Calculations on Os on Zr's site in ZrSi2 in Cmcm with optB86b-vdW on r²SCAN geometries (remark: not checked against measurements) yield a dissolution energy of Os with elemental bulk Os and Zr as reference states of 3.39 eV.

Calculations on an N atom (in a molecule with no bond to the surface; bonded to 2 C and Ta; N-C 1.45 Å, N-Ta 2.04 Å; one of 4 alike) of intact adsorbed Ta(NMe2)5 on β-Si3N4(0001) with 6.0 NH2 and 6.0 NH per nm² (coverage 0.67 per nm²) with r²SCAN+rVV10 yield a perpendicular height above the outermost heavy atom of the adsorbate-free substrate of 3.5 angstrom.

With harmonic transition-state theory on rev-vdW-DF2, we obtain for the reaction AlF* + H* → Al* + HF* on Al-terminated D023-ZrAl3(110) (remark: this method missed its lab check on barriers; a lower path, on which other bonds change too, may exist) a log10 of the forward rate constant in s⁻¹ at 200 °C, per site at unit coverages of -8.3, a log10 of the forward rate constant in s⁻¹ at 300 °C, per site at unit coverages of -4.5, a log10 of the forward rate constant in s⁻¹ at 400 °C, per site at unit coverages of -1.9 and a log10 of the reverse rate constant in s⁻¹ at 300 °C, per site at unit coverages of 9.4.

With optB88-vdW//rev-vdW-DF2, we obtain for the N₂O* → NO* + N* step on rhodium(111) carrying 2.5 preadsorbed N,N'-dimethylacetamidinate (Me-amd) ligands per nm² (1.57 nm² cell, Me-amd: N,N'-dimethylacetamidinate) (remark: not checked against measurements) a reaction energy for separately adsorbed reactants and products of -1.73 eV.

With RPBE//rev-vdW-DF2, we obtain for the elementary step CH₃CH(CH₃)OH* → CH₃C(CH₃)OH* + H* over Ru(0001) in the presence of 1.3 adsorbed PhEt molecules per nm² (1.59 nm² cell, PhEt: ethylbenzene) (remark: the reactant is unbound in this method, so this means little) a transition-state energy relative to the adsorbed reactant of 1.12 eV.

Calculations on an O atom (in C2H6ClO3Si; bonded to O and Si) of the adsorbed product of the step O-SiMe2Cl* + O3 → O-SiMeCl(OOOMe)* (earlier: SiMe2Cl2 binds at O-H and loses Cl as HCl) on low-cristobalite SiO₂ (101) facet terminated by single silanols at 4.9/nm² (at a coverage of 0.61/nm²) with r²SCAN ΔSCF on r²SCAN+rVV10 geometries (remark: its lab check passed, but had no case like this; the product may have lower forms; less sure, as electrons probably drifted into a level that the hole pulls down) yield an EB(O 1s) (adsorbate-free surface E_vac = 0, calibrated to one experimental line) of 538.80 eV, a ΔEB(O 1s) relative to the substrate line of 0.82 eV and a final-state contribution to the O 1s core-level shift relative to the substrate peak of -0.54 eV.

With HSE06 (partly with r²SCAN force constants) + T-matrix and Boltzmann transport, we obtain for B on the O site (BO) in B4 ZnO (1E20 defects/cm3 of charge +3, B shifted off its lattice site (interstitial-like, adjacent vacancy), phonon scattering by carriers not included) (remark: the same calculation in r2SCAN missed its lab check on dopants that give free carriers; the defect's scattering is probably a little low; from a small supercell, whose images affect the defect strongly; the force constants are rough) a κL (⊥ c, 300 K) of 20.6 W/m·K and a lattice contribution to the thermal conductivity in the c direction at 300 K of 19.2 W/m·K.

With PBEsol on HSE06 geometries, we obtain for a Fe–Ca defect pair (FeGa–CaGa) in beta-Ga₂O₃ (charge -1, spin 5/2, on the Ga site with 6 O at a mean 2.00 Å and the Ga site with 6 O at a mean 2.00 Å, about C1 symmetry, nucleus: Fe with 6 O at 1.88 to 2.13 Å, part of the defect and with the most spin) a ∫(ρ↑ − ρ↓) dV over the atom's Voronoi cell of 4.024 electrons.

With r²SCAN, we obtain for a native C interstitial complexed with vanadium on the Si site in 4H-SiC in P6₃mc (4H polytype, charge +3, Cs symmetry, local vibrational mode: the 2nd highest of 4) (remark: may lie within the host's longitudinal optical band) a ¹²C→¹³C isotope shift of the harmonic frequency for the defect's C atom of -3.5 1/cm.

Calculations on Al on Si's site near the interface of nitrided SiO2 on the polar faces of 4H-SiC (interface 1, nitrided SiO₂ against the Si face ((0001)) of 4H-SiC, 5.8 Å into the 4H-SiC) with HISS (remark: one site in one model; the same calculation in HSE06 missed its lab check) yield a thermodynamic charge-state transition energy (0/-1) measured from the valence band top of 4H-SiC of 0.84 eV.

Calculations on the gas-phase reaction of Ru(CH₂CHCH₂)₂ with NH₃ giving the oxidative-addition product RuH(CH₂CHCH₂)₂(NH₂) with PBE0-D3(BJ)//ωB97X-D3(BJ) (remark: the same calculation in ωB97M-V missed its lab check on transition metals' reaction enthalpies) yield an enthalpy change of the reaction at 298 K of -41.7 kJ/mol.

With DD-PBE0 on HSE06 geometries, we obtain for Mn on Hf's site in HfZrO4 in Pc (polar orthorhombic phase, Hf and Zr in alternate (001) planes, charge +1, spin 2, about C1 symmetry, nucleus: O with 1 Mn at 1.97 Å, 1 Zr at 2.41 Å and 1 Hf at 2.51 Å, 1.97 Å from the atom with the most spin) (remark: a state with opposed spins is lower; the ground state is unsure) a Fermi contact hyperfine coupling a_iso of ¹⁷O of -11.3 MHz, an A_dip(¹⁷O) (A∥ = A_iso + 2A_dip) of -29.4 MHz, an eQV_zz/h at the ¹⁷O nucleus of -11.7 MHz and a ∫(ρ↑ − ρ↓) dV over the atom's Voronoi cell of 0.785 electrons.